First-principles data

rev-vdW-DF2 predicts that the band of the O-H stretch of OH bonded to Si (one mode per cell) at the reacting site after the step O-HfCl3* + H2O → O-HfCl2(OH)* + HCl (earlier: HfCl4 binds at O-H and loses Cl as HCl) on α-cristobalite SiO$_2$(101) surface with 4.9 single silanol groups per nm² (1.6 nm² cell) (remark: not checked against measurements; the product may have lower forms) has an infrared band strength per cell for out-of-plane polarisation of 6.1 km/mol.
r2SCAN+rVV10 predicts that the band of the symmetric Ge-H stretch of GeH3 bonded to Ge (one mode per cell) at the reacting site after the step Ge2H6(g) → GeH3* + GeH3* (at neighbouring atoms of two dimers in one row (bare Si and bare Ge)) on Si(001)-(2×1):H surface (termination intact outside the sites involved) (2.4 nm² cell) (remark: not checked against measurements; this method's intensities are noisy on Si and Ge, and weak ones by twofold or more; the product may have lower forms) has an infrared band strength per cell for out-of-plane polarisation of 25 km/mol.